Formula & System & Method & Wiberg bond index of the Sc–N bond to the leaving group & IAO charge on the central Sc atom [e] & IAO charge q(N) of the leaving atom [e] \\
\hline
the second transition state in the aqueous cleavage of the Sc-N bond of ScF2(H2O)-NHSc(OH)2(H2O) (a cluster model of ScN) by HF & 3 further explicit waters, etchant at 1 mol/L, a path on which the metal first binds the new group; at this point: Sc-N breaks and H transfer & ωB97M-V/SMD//B3LYP-D4 & 0.12 & 1.47 & -1.01 \\